Computed values

Ga5Al3TeSe7 (P3m1) (-2.25% (0001) biaxial strain) was studied in HSE06+D3, where its volume equals 25.1 Å³ per atom.
BaCaMn4As4 (Pm) (+2% biaxial strain in the (001) plane) was studied in WC, where its density of states within about 0.2 eV of the Fermi level equals 0.703 states/eV per atom, its spin polarisation near the Fermi level equals 1.69 % and its largest spin moment on one atom equals 3.196 μB.
Within PET-OMat-S+D3(BJ) (machine-learned potential), Ba4PbSeI2 (P2/m) (-3% (001) biaxial strain) is found to have a volume of 41.7 Å³ per atom.
Within PBEsol, Nb2BiS6 (niobium bismuth sulfide) (C2/m) is found to have a calculated band gap of 0.00 eV.
Within PBEsol, CoGeO3 (Cmcm) (remark: not the ground state) is found to have a calculated band gap of 0.00 eV.
Within HSE06, LiAcFeH6 (lithium actinium iron hydride) (P3m1) (-1.5% [0001] uniaxial strain, lateral dimensions fixed) is found to have a calculated band gap of 2.81 eV.
Sr3RuO6 (R-3) was studied in SevenNet-l3i5 (machine-learned potential), where its formation energy equals -2.10 eV per atom.
Within r2SCAN, CdCoO2 (cadmium cobalt oxide) (P4/mmm) is found to have an elastic constant C12 of 135.7 GPa, an elastic constant C13 of 105.8 GPa, an elastic constant C33 of 226.5 GPa, an elastic constant C44 of 49.52 GPa, a largest spin moment on one atom of 2.687 μB and a Poisson's ratio (Hill average) of 0.333.
Nb8Mo6FeNi (Fmmm) (at 9 GPa) was studied in r2SCAN, where its density of states within about 0.4 eV of the Fermi level equals 0.716 states/eV per atom.
Within r2SCAN-L, Zr2TiBi intermetallic (Cmcm) (-2.25% strain applied along the [001] axis) is found to have a density of states within about 0.2 eV of the Fermi level of 1.103 states/eV per atom.
Fe5Pt4Mn intermetallic (P4/mmm) was studied in r2SCAN, where its bulk modulus equals 188 GPa.
Within SevenNet-l3i5 (machine-learned potential), Sc3RuRh2Ga3 (P-62m) is found to have a formation energy of -0.80 eV per atom.
Within r2SCAN, Zr3Bi2Sb (zirconium bismuth antimonide) (Cmcm) (-3% strain applied along the [010] axis) is found to have a longest distance from Bi to its first shell of neighbours of 3.304 Å and a mean transverse strain of 0.703 %.
Cu2CoCrO4 (P-3m1) (spins parallel) was studied in AK13, where its net magnetic moment equals 0.37 μB per atom.
MnNiGe (manganese nickel germanide) (P6_3/mmc) (AFM ↑↑↓↓) was studied in WC, where its largest spin moment on one atom equals 2.893 μB and its energy relative to the parallel start equals 6.866 meV per Mn atom.
MnAu2Sn intermetallic (Fm-3m) (-0.75% strain applied along the [111] axis) was studied in MS2, where its density of states within about 0.2 eV of the Fermi level equals 0.263 states/eV per atom, its mean Fermi velocity equals 9.002 10⁵ m/s, its spin polarisation near the Fermi level equals -30.46 %, its largest spin moment on one atom equals 3.981 μB, its energy relative to the unstrained cell equals 0.287 meV/atom and its uniaxial stress, positive in tension equals -0.777 GPa.
Ti2ZnN MAX phase (+1% (0001) biaxial strain) was studied in r2SCAN, where its lattice constant a equals 3.039 Å, its lattice constant c equals 13.25 Å, its density equals 5.489 g/cm³, its mean distance to the nearest neighbour equals 2.263 Å, its shortest distance from N to its first shell of neighbours equals 2.081 Å and its longest distance from N to its first shell of neighbours equals 2.081 Å.
CsSbSeTe (R3m) was studied in PET-OMAD-S (machine-learned potential), where its lowest optical phonon at the zone centre (negative if imaginary) equals 44.33 cm⁻¹.
Ga2BiSb (P-4m2) (P-4m2 order with 67% unlike pairs) was studied in PBEsol, where its energy relative to the P-4m2 order with 17% unlike pairs equals 0.404 meV/atom.
Within PBEsol+DMFT, NiPt intermetallic (P2/m) (+1% strain applied along the [001] axis) is found to have a largest lasting moment of a d shell in the paramagnet of 0.392 μB, a largest instantaneous moment of a d shell of 1.065 μB and a mass enhancement of the quasiparticles of 1.735.
Cs4CdZnGe2 (C2/m) (on the lattice of Cs4CdZnPb2) was studied in r2SCAN, where its mean distance to the nearest neighbour equals 3.243 Å and its mean distance from the Ge site to its 2 nearest neighbours equals 2.534 Å.
VPt2S6 (vanadium platinum sulfide) (R-3) (magnetic moments reversed on every other (10-10) plane) was studied in HISS (remark: doubtful: it includes the strain energy of another functional's geometry), where its energy relative to the ferromagnetic start equals -136.8 meV per V atom.
Within PBEsol+DMFT, Ni2GeS4 (Fd-3m) is found to have a largest lasting moment of a d shell in the paramagnet of 0.544 μB, a largest instantaneous moment of a d shell of 1.174 μB and a mass enhancement of the quasiparticles of 2.002.
RhAgF6 (rhodium silver fluoride) (R-3) was studied in SevenNet-0 (machine-learned potential) (remark: doubtful: it relaxed to a cell whose proportions differ from the given one's by over 8%), where its formation energy equals -1.36 eV per atom.